Simulation summary

Task: estimate the r2SCAN+rVV10 result for rhombohedral ReSbO6 (space group R-3, #148).
Answer: density 7.10 g/cm³, energy above competing phases 36 meV/atom and cohesive energy 5.03 eV/atom

Task: estimate the r²SCAN result for hexagonal HfTaAl4 (space group P63mc, #186).
Answer: density 7.96 g/cm³, energy above competing phases 44 meV/atom, cohesive energy 5.17 eV/atom and states at Fermi level 0.47 per eV per atom

Q: What does r²SCAN give for NaLi3O2 (space group P-4m2)?
A: The density is 2.17 g/cm³ and the energy above competing phases is 109 meV/atom.

Q: What does r²SCAN give for cubic Ba2HfTiO6 (space group Fm-3m, #225)?
A: The density is 7.29 g/cm³, the energy above competing phases is 5 meV/atom and the cohesive energy is 6.74 eV/atom.

Task: estimate the GGA-PBE result for AcPd (space group Fm-3m).
Answer: density 9.05 g/cm³, energy above competing phases 29 meV/atom, cohesive energy 4.47 eV/atom and states at Fermi level 0.55 per eV per atom

Q: What does r²SCAN give for Sc4C2PI (space group R-3m)?
A: The density is 4.30 g/cm³, the energy above competing phases is 41 meV/atom, the cohesive energy is 5.52 eV/atom and the states at Fermi level is 0.10 per eV per atom.

In experiments on Li3BN2 (α, tetragonal, P42212), the density is 1.75 g/cm³ (experimental density).
Q: What does r²SCAN give for γ-Li3BN2?
A: The density is 1.79 g/cm³, the energy above competing phases is -200 meV/atom and the cohesive energy is 4.37 eV/atom.

Q: What does r²SCAN give for rhombohedral ThZrO4 (space group R-3m, #166)?
A: The density is 8.36 g/cm³ and the energy above competing phases is 114 meV/atom.

Q: What does GGA-PBE give for tetragonal ZrGeSb (space group P4/nmm, #129)?
A: The density is 7.39 g/cm³, the energy above competing phases is -13 meV/atom, the cohesive energy is 4.81 eV/atom and the states at Fermi level is 0.34 per eV per atom.

Task: estimate the r²SCAN result for monoclinic Ta2N3Cl (space group C2/m, #12).
Answer: density 7.64 g/cm³, energy above competing phases 86 meV/atom and cohesive energy 6.51 eV/atom

Measurements on SrAlSiN3 (orthorhombic, Cmc21) find a density of 4.145 g/cm³ (calculated from X-ray cell).
Q: What does r²SCAN give for SrAlSiN3 (space group Cc)?
A: The density is 4.18 g/cm³, the energy above competing phases is 5 meV/atom and the cohesive energy is 5.54 eV/atom.

Task: estimate the r2SCAN+rVV10 result for La2RhPtH (space group Amm2).
Answer: density 9.71 g/cm³, energy above competing phases 27 meV/atom, cohesive energy 5.46 eV/atom and states at Fermi level 0.46 per eV per atom